With PBEsol, we obtain for a 2D slab of As2Sb2S3Te2Se a m_h* (harmonic average over directions) of 0.264 m_e.
With PBEsol, we obtain for trigonal RuCo (P3m1) (+1.6% [0001] uniaxial strain, lateral dimensions fixed) a mean nearest-neighbour (NN) spacing of 2.515 angstrom, a shortest Co–neighbor distance in the first coordination shell of 2.449 angstrom and a largest Co–ligand distance in the first coordination shell of 2.616 angstrom.
With PBE, we obtain for orthorhombic KLaZr2O6 (Pmma) (remark: doubtful) an electron effective mass m* of 0.74 m_e.
With PET-MAD-S 1.6 (machine-learned potential), we obtain for cubic CaHfMoO6 (F-43m) (remark: without LO-TO splitting) a highest Γ-point phonon frequency of 958 cm^-1.
Calculations on trigonal Al2NP (P3m1) with PBE yield a formation energy of -0.68 eV/atom.
Calculations on trigonal MnFeNi (P3m1) (-0.75% axial strain in the [0001] direction) with PET-OMat-S (machine-learned potential) yield a cell volume per atom of 10.6 Å³/atom.
Calculations on FeNi3 (Cmmm) with MACE-MPA-0 (machine-learned potential) yield a formation energy of -0.03 eV/atom.
With PBEsol, we obtain for orthorhombic zinc silicon nitride ((001) biaxial strain, ε = +1%) a m_h* (harmonic average over directions) of 1.125 m_e, an elastic strain energy of 2.552 meV per atom and an average in-plane stress (tensile positive) of 4.428 GPa.